With PBEsol, we obtain for IrRh₅Pt₄ [P4/mmm] a bulk modulus of 303 GPa.
With HSE06, we obtain for CoPt₃ [Pmmm] a bulk modulus of 225 GPa.
Calculations on MgAl2Se3S [Cm] with PBEsol yield a bulk modulus of 40 GPa.
Calculations on Ni₂AuAgSn₄ [C2/m] with MACE-MPA-0 (machine-learned potential) yield a bulk modulus of 78 GPa.
Calculations on RhCu₆Ag₂ [Imm2] with MACE-MPA-0 (machine-learned potential) yield a bulk modulus of 126 GPa.
Calculations on Ag₂ZnSiS₄ [Pmn2₁] with PBEsol yield a bulk modulus of 71 GPa.
With PBEsol, we obtain for Mg2La8In [C2/m] a bulk modulus of 34 GPa.
With Stillinger-Weber (force field), we obtain for Cd₃ZnSe₄ [I4̄2m] a bulk modulus of 57 GPa.
With MACE-MPA-0 (machine-learned potential), we obtain for V3Cr3W2 [R-3m] a bulk modulus of 291 GPa.
Calculations on MnPd₄Pt [C2/m] with r2SCAN (remark: not the ground state) yield a bulk modulus of 182 GPa.
Calculations on La₈Ag₆CuAu [I4/mmm] with PET-OMat-S (machine-learned potential) yield a bulk modulus of 51 GPa.
Calculations on SrCuBiS3 [P21/m] with MACE-MPA-0+D3(BJ) (machine-learned potential) yield a bulk modulus of 54 GPa.
Calculations on Ir₂AlInO₈ [P1̄] with MACE-MPA-0 (machine-learned potential) yield a bulk modulus of 187 GPa.
With r2SCAN, we obtain for Mg2SiO4 [P-3m1] a bulk modulus of 125 GPa. Experiment gives Mg2SiO4 (forsterite) a bulk modulus of 129 GPa (298 K, adiabatic, polycrystalline average).
Calculations on PtZn [Pmmn] with r2SCAN yield a bulk modulus of 174 GPa.
Calculations on Cd₃Zn₃S₄Se₂ [C2] with PET-OMAD-S (machine-learned potential) yield a bulk modulus of 63 GPa.